Simulation summary

Q: What does rev-vdW-DF2//r2SCAN+rVV10 give for the reaction N-H* + MoCl5 → N-MoCl4* + HCl at a full inhibitor layer of methanesulfonic acid (bound by MeSO3H + NH2* → CH3SO3* + NH3; 3.4 per nm²) on amorphous Si3N4 film surface with NH2 and NH site densities of 4.3 and 4.3 nm⁻², respectively (1.16 nm² cell) (remark: not checked against measurements; its edge-sharing tetrahedra may be unusually reactive; one patch of a glass that a learned potential made; the slab has a lower form)?
A: The reaction energy with the products still adsorbed, referenced to the separated reactants is -0.17 eV and the ΔE, separated reactants → separated products is 0.17 eV.

Q: What does a mean-field microkinetic model on optB88-vdW//rev-vdW-DF2 (worse than guessing on published processes) give for the thermal ALD cycle Ir(acac)(CO)2 / purge / O3 / purge for Ir on Ir(111) (doses: 10 Pa for 2 s then 100 Pa for 10 s, with 5 s purges, acac: acetylacetonate) (remark: this model missed its lab check; the model has no sink for the precursor's carbon, so any that stays limits growth; saturation is unsure, as dense layers rebuild the surface; unlimited, CVD-like growth from an endless supply of gas, with solid C favoured; the outcome rests on a by-product's vapour pressure, which is very unsure)?
A: The net GPC (Ir, 400 °C) is 8.2 atoms/nm².

Q: What does ωB97M-V//ωB97X-D3(BJ) give for the gas-phase dissociative electron attachment e⁻ + tBuCOOH → (CH3)2CC(O)OH⁻ + CH3 (parent molecule: pivalic acid) (remark: not checked against measurements)?
A: The reaction threshold energy from thermochemistry at 0 K is 1.99 eV.

Task: estimate the r2SCAN+rVV10 result for the reaction Si-N + HF → Si-F + H-N of one molecule with one Si-N bond in amorphous silicon nitride with 20 at.% incorporated H (SiN:H, simulated as Si44N62H26) (at one 1.86 Å bond picked for a low product, with the attacked Si bonded to 4 N, and the leaving N to 3 Si at angles of 120° and 128° to the bond) (remark: this method missed its lab check on reaction energies; the glass is a bond-switching model).
Answer: net reaction energy E_rxn (reference: molecule in vacuum and empty glass matrix, negative values favorable) -1.98 eV

Task: estimate the r2SCAN on r2SCAN+rVV10 geometries result for reacted Ru(EtCp)2 (split into C14H17Ru (on Al and Ru) and H (on Ru)) on bare RuAl(110) (coverage 1.00 per nm²) (remark: other products may be lower).
Answer: Φ (with adsorbate) 3.24 eV

Task: estimate the DFT (LDA) result for tellurium-alloyed rutile TiO2 containing 4 Te in place of Ti per 8 formula units (one quasi-random cell, stress-free, space group P1) (remark: not checked against measurements; functionals give different forms of the rutile cell).
Answer: computed energy band gap 2.02 eV

Task: estimate the rev-vdW-DF2//r2SCAN+rVV10 result for the reaction O-[C4H12NSi]* + MoCl5 → O-MoCl4* + [C4H12NSi]Cl* at a full inhibitor layer of bis(dimethylamino)dimethylsilane (bound by SiMe2(NMe2)2 + H* → SiC4H12N* + C2H7N; 2.0 per nm²), less one molecule per cell, on OH-terminated amorphous TiO2 (4.1 OH nm⁻²) (1.46 nm² cell) (remark: not checked against measurements; an unconfirmed saddle; one patch of a glass that a learned potential made).
Answer: energy of the transition state with respect to the separated reactants 0.33 eV and activation barrier relative to the adsorbed state 1.60 eV

Task: estimate the transition-state theory on rev-vdW-DF2//r2SCAN+rVV10 result for the reaction [C2H3O2]* + HfI4 → I* + [C2H3O2]HfI3* at a full inhibitor layer of acetic acid (bound by AcOH → C2H3O2* + ½ H2; 7.6 per nm²) on clean (0001) facet of Ru (1.57 nm² cell, gas at 10 Pa) (remark: not checked against measurements; with estimated vibrations).
Answer: decadic logarithm of the rate coefficient in s⁻¹ for reaction out of the adsorbed state at 250 °C -5.9

Q: What does optB88-vdW//PBE0-D3(BJ) give for the gas-phase reaction Al(CH3CH(CH2)CH3)Cl2 → Al(CH3CH(CH2)CH3)Cl + Cl (remark: not checked against measurements)?
A: The reaction enthalpy at 298 K is 473.6 kJ/mol.

Q: What does scalar-relativistic CCSD(T) give for the Ba–Ba pair (neutral atoms, isolated) (lowest electronic state found, head-on collision, by centre-of-mass energy) (remark: not checked against measurements; less sure, as one determinant describes the pair poorly)?
A: The distance of closest approach at 1 eV is 3.153 angstrom.

Task: estimate the r2SCAN-D4//ωB97X-D3(BJ) result for the gas-phase dipolar dissociation e⁻ + Ru(CO)4 → Ru(CO)3⁻ + CO⁺ + e⁻ (remark: not checked against measurements).
Answer: reaction threshold energy from thermochemistry at 0 K 13.72 eV

Q: What does HSE06 (relaxed in HSE06) give for interstitial F in amorphous In-Ga-Zn-O with an In:Ga:Zn atomic ratio of 1:1:2 (at a site where it rests at charge -1 as a fluoride ion, with F bonded to Zn at 1.98 Å, Zn at 2.04 Å, In at 2.46 Å, Fermi level at the conduction band minimum, against ½F2) (remark: a learned potential made the glass; not checked against measurements; one site in one model)?
A: The formation energy of the defect in the -1 charge state is -3.52 eV.

Q: What does r2SCAN ΔSCF give for C at an interstitial site (C_i) in AlN (charge +4, atom: C with 3 N at 1.38 Å and 3 Al at 2.20 Å, part of the defect) (remark: such values missed their lab check)?
A: The initial-state term of ΔE_B(C 1s) (reference: C on the N site, defect charge -1) is 10.87 eV.

Task: estimate the ωB97M(2)//PBE0-D3(BJ) result for the gas-phase reaction Si(OEt)4 → SiH(OEt)3 + MeCHO (remark: not checked against measurements).
Answer: enthalpy of activation, ΔH‡, at T = 298 K for one step 304.6 kJ/mol

Q: What does optB88-vdW//rev-vdW-DF2 give for the SiHBr2(a) → SiHBr(a) + Br(a) step on the C49-TiSi2(021) slab terminated by Si (bulk cell with a < c < b) (remark: the same calculation in rev-vdW-DF2 missed its lab check; the surface itself rearranges; no saddle, as the path falls straight to the products)?
A: The barrier along the proposed path, relative to the adsorbed reactant is 0.13 eV.

Q: What does DFT (r2SCAN) give for an O atom (bonded to 2 Ga and 1 Zn; 3.98 Å from the defect) at an O vacancy holding two H (charge +2; as one H on metal and a hydroxyl; the missing O was bonded to 2 In, 1 Ga and 1 Zn; nearest metals Ga at 1.7 Å, In at 2.2 Å, Zn at 2.6 Å, In at 2.7 Å and Ga at 3.7 Å) in amorphous In-Ga-Zn oxide (In:Ga:Zn = 1:3:2) (remark: not checked against measurements; a learned potential made the glass; without the cell's charged background, about 0.2 eV higher per unit of positive charge; with the core hole its sign may differ)?
A: The initial-state contribution to the O 1s binding energy shift from the average over O atoms in the defect-free film is 0.33 eV and the ΔE_B(O 1s, initial state) with respect to the same site in the defect-free cell is 0.27 eV.